compound & space group & case & method & remark & energy at which optical absorption first reaches 10 per micrometre [eV] & reflectance R at λ = 589 nm [%] & n at 589 nm & Im(ñ) at 589 nm & n at 193 nm & Im(ñ) at 193 nm \\
\hline
Hg3CdS2Se2 & Cmm2 & at the lattice parameters of Hg3ZnS2Se2 & B1WC & doubtful: the run may have ended in a false, metastable or unconverged electronic or spin state & 1.987 & 26.17 & 2.987 & 0.535 & 2.032 & 1.598 \\